First-principles data

crystal	symmetry	system	functional	distance from Te to Si (the 4 nearest Si) [Å]	stretching force constant between Te and Si (the 4 nearest Si) [eV/Å²]
3C-SiC	F-43m	Te on C's site, charge +1, 1 unpaired electron	GGA-PBEsol	2.36	13.5